Crystal & Space group & System & Method & Result & measured \\
\hline
copper indium oxide CuIn5O8 & #216 & under uniaxial strain of +1.5% in the [001] direction & r²SCAN & ρ 6.756 g/cc; average nearest-neighbor distance ⟨d_NN⟩ 2.128 Å; distance from copper to the closest atom in its first coordination shell 2.105 Å; maximum first-shell Cu–neighbour separation r_max 2.105 Å; average Poisson strain -0.577 % & - \\
ordered In0.25Ga0.75Te & #156 & - & PBE+D3(BJ) & ρ 5.582 g/cc; average nearest-neighbor distance ⟨d_NN⟩ 2.627 Å; unit cell dimension a 4.132 Å; cell length c 16.79 Å; ⟨d⟩ from the Te site to its 3 NNs 2.725 Å & - \\
InGa3P4 & P-4m2 & - & PBEsol & ρ 4.356 g/cc; average nearest-neighbor distance ⟨d_NN⟩ 2.384 Å; unit cell dimension a 3.916 Å; cell length c 11.13 Å; ⟨d⟩ from the P site to its 4 NNs 2.404 Å & - \\
Pu2C3-type lutetium sesquicarbide & - & - & r²SCAN & ρ 10.05 g/cc; average nearest-neighbor distance ⟨d_NN⟩ 1.777 Å; unit cell dimension a 7.991 Å; ⟨d⟩ from the Lu site to its 9 NNs 2.570 Å & density = 9.88 g/cm³ (Pu2C3 type, X-ray density; prepared at 70 kbar, 1300 C, X-ray diffraction), a = 8.035 Å (Pu2C3 type, prepared at 70 kbar, 1300 C, X-ray diffraction) \\